First-principles data

* cubic Ba2NiUO6 (space group Fm-3m), O_i: r2SCAN+U binding energy of an extra oxygen atom to the host lattice -1.01 eV, effective volume of one added oxygen atom 10.9 Å^3, change in total cell magnetisation on addition of one oxygen atom 0.00 Bohr magnetons, absolute value of the volume change upon addition of a single oxygen atom 10.94 Å^3
* hexagonal V3GaC2 (space group P63/mmc), O_i: r2SCAN meta-GGA binding energy of an extra oxygen atom to the host lattice 1.77 eV, effective volume of one added oxygen atom 5.7 Å^3, change in total cell magnetisation on addition of one oxygen atom 0.00 Bohr magnetons
* hexagonal WCo7 (space group P-6m2), O_i: r2SCAN meta-GGA binding energy of an extra oxygen atom to the host lattice 1.07 eV, effective volume of one added oxygen atom 13.3 Å^3, change in total cell magnetisation on addition of one oxygen atom 4.49 Bohr magnetons
* trigonal HgSb2 (space group P-3m1), O_i: r2SCAN meta-GGA binding energy of an extra oxygen atom to the host lattice 1.14 eV, effective volume of one added oxygen atom 20.9 Å^3, change in total cell magnetisation on addition of one oxygen atom 0.00 Bohr magnetons
* Sc4ZrN5 (space group Immm), interstitial O: r2SCAN meta-GGA binding energy of an extra oxygen atom to the host lattice 0.05 eV, effective volume of one added oxygen atom 12.4 Å^3, change in total cell magnetisation on addition of one oxygen atom 0.00 Bohr magnetons
* orthorhombic Ca2Ga3 (space group Fdd2), O_i: BEEF-vdW binding energy of an extra oxygen atom to the host lattice 3.88 eV, effective volume of one added oxygen atom 10.5 Å^3, change in total cell magnetisation on addition of one oxygen atom 0.00 Bohr magnetons
* trigonal Zr6O (space group P-31m), O_i: r2SCAN meta-GGA binding energy of an extra oxygen atom to the host lattice 6.04 eV, effective volume of one added oxygen atom 1.0 Å^3, change in total cell magnetisation on addition of one oxygen atom 0.00 Bohr magnetons
* orthorhombic Fe14AlGe (space group Cmmm), O_i: r2SCAN meta-GGA binding energy of an extra oxygen atom to the host lattice 1.42 eV, effective volume of one added oxygen atom 10.5 Å^3, change in total cell magnetisation on addition of one oxygen atom 1.7 Bohr magnetons
* orthorhombic RuSi2 (space group Cmce), O_i: r2SCAN meta-GGA binding energy of an extra oxygen atom to the host lattice 1.08 eV, effective volume of one added oxygen atom 11.2 Å^3, change in total cell magnetisation on addition of one oxygen atom 0.00 Bohr magnetons
* monoclinic Li5As4 (space group C2/m), O_i: r2SCAN meta-GGA binding energy of an extra oxygen atom to the host lattice 2.41 eV, effective volume of one added oxygen atom 8.1 Å^3, change in total cell magnetisation on addition of one oxygen atom 0.00 Bohr magnetons
* Ti3WMo2B4 (space group Amm2), interstitial O: r2SCAN meta-GGA binding energy of an extra oxygen atom to the host lattice 1.81 eV, effective volume of one added oxygen atom 6.6 Å^3, change in total cell magnetisation on addition of one oxygen atom 0.00 Bohr magnetons
* Sr2Pt4Si2As (space group I-4m2), interstitial O: r2SCAN meta-GGA (remark: with the framework broken) binding energy of an extra oxygen atom to the host lattice 2.49 eV
* orthorhombic Sc3Ge4 (space group Cmcm), O_i: r2SCAN meta-GGA binding energy of an extra oxygen atom to the host lattice 3.49 eV, effective volume of one added oxygen atom 10.8 Å^3, change in total cell magnetisation on addition of one oxygen atom 0.00 Bohr magnetons
* orthorhombic Y3TaN4 (space group Cmmm), O_i: DFT (PBEsol) binding energy of an extra oxygen atom to the host lattice 1.72 eV, effective volume of one added oxygen atom 12.6 Å^3, change in total cell magnetisation on addition of one oxygen atom 0.00 Bohr magnetons
* monoclinic Na2SrMnV2O8 (space group P21/c), O_i: r2SCAN+U binding energy of an extra oxygen atom to the host lattice -0.81 eV, effective volume of one added oxygen atom 7.0 Å^3, change in total cell magnetisation on addition of one oxygen atom 0.00 Bohr magnetons, absolute value of the volume change upon addition of a single oxygen atom 6.98 Å^3
* V8C7 (space group P4332), interstitial O: r2SCAN meta-GGA binding energy of an extra oxygen atom to the host lattice 2.51 eV, effective volume of one added oxygen atom 1.4 Å^3, change in total cell magnetisation on addition of one oxygen atom 0.00 Bohr magnetons
* NaFeO2 (space group Pna21), interstitial O: r2SCAN+U binding energy of an extra oxygen atom to the host lattice -1.00 eV, effective volume of one added oxygen atom 9.2 Å^3, change in total cell magnetisation on addition of one oxygen atom 0.00 Bohr magnetons, absolute value of the volume change upon addition of a single oxygen atom 9.23 Å^3
* BaTi2Ir2 (space group I4/mmm), interstitial O: r2SCAN meta-GGA binding energy of an extra oxygen atom to the host lattice 3.62 eV, effective volume of one added oxygen atom 37.1 Å^3
* triclinic Ni13Pt2 (space group P-1), O_i: r2SCAN meta-GGA binding energy of an extra oxygen atom to the host lattice 0.65 eV, effective volume of one added oxygen atom 6.5 Å^3, change in total cell magnetisation on addition of one oxygen atom 0.48 Bohr magnetons
* O-phase Ti2NbAl, O_i: r2SCAN meta-GGA binding energy of an extra oxygen atom to the host lattice 4.92 eV, effective volume of one added oxygen atom 5.5 Å^3, change in total cell magnetisation on addition of one oxygen atom 0.00 Bohr magnetons
* orthorhombic Sr3Sn5 (space group Cmcm), O_i: r2SCAN meta-GGA binding energy of an extra oxygen atom to the host lattice 3.28 eV, effective volume of one added oxygen atom 12.5 Å^3, change in total cell magnetisation on addition of one oxygen atom 0.00 Bohr magnetons
* tetragonal Ga2SiTe (space group I-42d), O_i: r2SCAN+rVV10 (remark: with the framework broken) binding energy of an extra oxygen atom to the host lattice 2.57 eV
* cubic ScHf6N8 (space group Fm-3m), O_i: r2SCAN meta-GGA binding energy of an extra oxygen atom to the host lattice -0.21 eV, effective volume of one added oxygen atom 11.0 Å^3, change in total cell magnetisation on addition of one oxygen atom 0.00 Bohr magnetons
* tetragonal Ta5Ge3 (space group I4/mcm), O_i: r2SCAN meta-GGA binding energy of an extra oxygen atom to the host lattice 2.34 eV, effective volume of one added oxygen atom 9.9 Å^3, change in total cell magnetisation on addition of one oxygen atom 0.00 Bohr magnetons